## Cl<sub>3</sub>P<sub>3</sub>Sb<sub>2</sub>V<sub>2</sub> in Pmm2, #25, at 2 GPa
PBE results
magnetic moment per atom: 0.37 μB/atom

## CaO<sub>6</sub>PbZr<sub>2</sub> in Amm2, #38
PBEsol results
unit-cell parameter a: 4.088 Å
length of lattice vector b: 8.098 Å
unit-cell parameter c: 8.311 Å
ρ: 6.346 g cm⁻³
mean NN distance: 2.116 Å
shortest Zr–neighbor distance in the first coordination shell: 1.993 Å